Simulation summary

Compound	Case	Theory	Energy of the highest occupied state referenced to the atom-side vacuum level [eV]	Lowest unoccupied level relative to vacuum on the atom side [eV]
single In atom on free-standing monolayer 1H-MoTe₂ with one Te of the top layer substituted by O	as adsorbed, incident from above, supercell with 63 atoms in the sheet	r2SCAN+rVV10	-4.21	-3.82
one Mo atom on free-standing pristine monolayer 1H-WSe2	where it lands, in a periodic sheet of 81 atoms	HSE06+rVV10 on r2SCAN+rVV10 geometries	-4.23	-3.51
isolated Cr atom on suspended single-layer h-BN containing a V_B, strained 4% biaxially in tension	adsorption site, 71-atom periodic sheet	r2SCAN+rVV10	-5.25	-2.63
In adatom on free-standing 1H-MoSe₂ monolayer with a MoSe_3 vacancy cut from the upper face, one Mo removed with three of its Se neighbours	as adsorbed, incident from above, supercell with 77 atoms in the sheet	HSE06+rVV10 on r2SCAN+rVV10 geometries	-5.42	-4.38